DFT results

At the LDA level, CuMn4AlSe8 (F-43m) shows a volume of 19.7 A^3/atom.

At the PBEsol level, monoclinic Ti4GeSi7 (C2) (under uniaxial strain of +1% in the [001] direction) shows a theoretical electronic band gap of 0.00 eV.

According to PBE, monoclinic Pt5PdGe2Si (Pm) has a length of lattice vector a of 6.625 Å, a cell length b of 3.575 Å, a lattice parameter c of 6.675 Å, a ρ of 14.96 g cm⁻³, a mean nearest-neighbour (NN) spacing of 2.487 Å and an interaxial angle β in the conventional cell of 118.2 deg.

According to PBEsol, monoclinic selenium (C2/m) (under 6 GPa) (remark: doubtful: the k-mesh, or the interpolation on it, may be too coarse) has a near-Fermi-level density of states (DOS, window half-width ≈ 0.2 eV) of 0.127 states/eV per atom.